Calculated properties

Within a mean-field microkinetic model on r2SCAN+rVV10//rev-vdW-DF2 (worse than guessing on published processes), thermal ALD of PtSi on Si-terminated PtSi(011) (axes b < a < c) from Pt(acac)2, then SiHCl3, then H2 (doses: 10 Pa for 2 s then 100 Pa for 10 s then 100 Pa for 10 s, with 5 s purges, acac: acetylacetonate) (remark: this model missed its lab check; the model has no sink for the precursor's carbon, so any that stays limits growth; saturation is unsure, as dense layers rebuild the surface; self-limited growth, off the film's composition, with solid SiO2 favoured; not yet steady) is found to have a net Pt GPC at 400 °C of 0.61 atoms/nm² and a net Si GPC at 400 °C of 0.013 atoms/nm².